[DFT (r2SCAN)] Ca2BN2H (R-3m): electron effective mass = 1.49 m_e
[DFT (r2SCAN)] Y2CS (R3m): electron effective mass = 0.29 m_e
[DFT-PBEsol] CsNaZrF6 (P312) (remark: doubtful): electron effective mass = 0.76 m_e
[WC] InGaB2N4 (I-42m): electron effective mass = 0.28 m_e
[r²SCAN+rVV10] SrGa2S2Se2 (Cccm): electron effective mass = 0.42 m_e
[optB88-vdW] YGaTe3 (Cmc21): electron effective mass = 0.31 m_e
[DFT-PBEsol] Cs2KMoBrF5 (I4mm): electron effective mass = 4.06 m_e
[mBJ] Mg3O2Se (Cc): electron effective mass = 0.33 m_e
[SCAN] KRbMg2Ag2Te4 (C222): electron effective mass = 0.18 m_e
[rVV10] Bi4Se4IBr2Cl (Cm): electron effective mass = 0.24 m_e
[rVV10] Sn3H12GaN (R3m): electron effective mass = 0.46 m_e
[DFT (r2SCAN)] RbAg2H3 (Immm): electron effective mass = 0.24 m_e
[WC] CsRbTlInO4 (P2/m): electron effective mass = 0.27 m_e
[DFT (r2SCAN)] Na2YBiTe3Se (Pm) (remark: doubtful): electron effective mass = 0.23 m_e
[DFT-PBEsol] Rb3AlH6 (Fm-3m): electron effective mass = 0.36 m_e
[DFT (LDA)] Sc2In2AlN5 (R3m): electron effective mass = 0.57 m_e
[DFT (r2SCAN)] Ti4Pt4SnSi3 (P-43m): electron effective mass = 0.61 m_e
[BEEF-vdW] YSc6InN8 (Cmmm): electron effective mass = 0.28 m_e
[hybrid DFT (HSE06)] Ga4AlP3Sb2 (R3m): electron effective mass = 0.17 m_e
[DFT (r2SCAN)] half-Heusler TiRhBi: electron effective mass = 0.69 m_e
[DFT (r2SCAN)] CaPtSe6 (P-1) (remark: doubtful): electron effective mass = 0.43 m_e
[PBEsol+U] MgBeZn4Se6 (P3m1): electron effective mass = 0.14 m_e
[AK13] Cd2Zn2STe3 (Amm2): electron effective mass = 0.23 m_e
[SOGGA] Ba2LaAsO6 (Fm-3m): electron effective mass = 0.53 m_e
[DFT (r2SCAN)] CsKTe (P42/mmc): electron effective mass = 0.33 m_e
[rev-vdW-DF2] BaSrBiBr (R-3m): electron effective mass = 0.19 m_e
[DFT (r2SCAN)] Cs2SnCl5Br (I4mm): electron effective mass = 0.57 m_e
[WC] ScGaAl2N4 (Pmm2): electron effective mass = 0.51 m_e
[hybrid DFT (HSE06)] Cs2Ca2SbBi (P4mm): electron effective mass = 0.19 m_e
[HISS] CaAlGaPo4 (I222): electron effective mass = 0.21 m_e
[optPBE-vdW] GaAl3P3Sb (R3m): electron effective mass = 0.20 m_e
[DFT (r2SCAN)] Fr2Se3 (Cmc21): electron effective mass = 0.53 m_e